First-principles data

- IrCoCrMo (Pmmm): r2SCAN density of states at the Fermi energy 0.81 per eV per atom
- CuMgLa (C2/m): r2SCAN density of states at the Fermi energy 0.78 per eV per atom
- Au₂PdBa₈ (C2/m): r2SCAN density of states at the Fermi energy 0.98 per eV per atom
- GaRuFe₂ (P4/mmm): r2SCAN density of states at the Fermi energy 0.47 per eV per atom
- Ir₃Rh₃V₂ (Pm): r2SCAN density of states at the Fermi energy 0.44 per eV per atom
- ZrMnFeP2 (I-4m2): r2SCAN density of states at the Fermi energy 0.53 per eV per atom
- BiZrY (I4/mmm): r²SCAN+rVV10 density of states at the Fermi energy 0.80 per eV per atom
- CuNi (P4/nmm): r2SCAN density of states at the Fermi energy 0.68 per eV per atom